First-principles data

At the LAK on r2SCAN geometries level, a Zn atom (bonded to 3 O; 3.97 Å from the defect) at an O vacancy holding two H (charge 0; as two H on metals; the missing O was bonded to 2 Ga and 1 Zn; nearest metals Zn at 1.7 Å, Ga at 2.0 Å, Ga at 2.7 Å, Zn at 2.8 Å and Zn at 3.5 Å) in amorphous InGaZnO4 of low density (5.24 g/cm³) (remark: such values missed their lab check; a learned potential made the glass; includes a lasting rearrangement of the glass) shows a ⁶⁷Zn quadrupolar coupling constant C_Q of 54.9 MHz.